DFT results

We ran r2SCAN+U shifted to the HSE06 gap on MoVAlO6 in P4_2nm, tetragonal and found that its n_∞ is 2.56, its ε_∞ is 6.57, its real part of the complex refractive index at 589 nm is 2.81, its long-wavelength refractive-index anisotropy is 0.004, its birefringence value (Δn) at λ = 589 nm is 0.036 and its direct absorption onset at α = 1 μm⁻¹ is 1.82 eV.